DFT results

Q: What does DD-PBE0 give for Sr3SiO5 in P4/ncc?
A: The calculated width of the largest electronic gap close to E$_{F}$ is 6.818 eV and the calculated E$_{LUMO}$ − E$_{HOMO}$ is 6.818 eV.

Q: What does DFT (PBEsol) give for monoclinic In$_{16}$PoS$_{15}$Se$_{8}$ in No. 8?
A: The calculated width of the largest electronic gap close to E$_{F}$ is 1.411 eV and the calculated E$_{LUMO}$ − E$_{HOMO}$ is 1.411 eV.